Calculated properties

When trigonal ordered Ge0.25Si0.75 [P3m1] (under biaxial strain of +2.4% in the (0001) plane, other dimensions fixed) is calculated with RPBE, the calculated band gap is 0.2 eV.
When orthorhombic magnesium hafnium titanium oxide Mg4HfTiO8 [P2221] (+0.8% biaxial strain parallel to (001)) is calculated with SevenNet-0 (machine-learned potential), the volume per atom is 12 Å³ per atom.
When GaAlBi2 [P-4m2] is calculated with r2SCAN+rVV10, the incompressibility is 46 GPa.
When tetragonal yttrium monoaluminate [I4/mcm] is calculated with SevenNet-l3i5 (machine-learned potential), the lowest zone-centre optic mode frequency (negative when imaginary) is -171.2 1/cm.